First-principles data

| Compound | Symmetry | Case | Theory | Remark | Result |
|---|---|---|---|---|---|
| diamond cubic Si | - | Sb-vacancy pair (Sb_Si–v_Si), charge 0, spin 1/2, about Cs symmetry, nucleus: Si with 3 Si at 2.34 to 2.35 Å and 1 Sb at 2.59 Å, 6.02 Å from the atom with the most spin | r²SCAN on HSE06 geometries | the ground state is unsure | net spin within the atom's Voronoi cell 0.041 electrons |
| α-quartz SiO2 | P3_221 | substitutional P on the Si site (P_Si), charge 0, spin 1/2, about C2 symmetry, nucleus: Si with 4 O at 1.60 to 1.63 Å, 3.06 Å from the atom with the most spin, mean of 2 alike | HSE06 | this charge is never the stable one | net spin within the atom's Voronoi cell 0.001 electrons; integrated d spin density inside the atomic PAW sphere 0.001 electrons |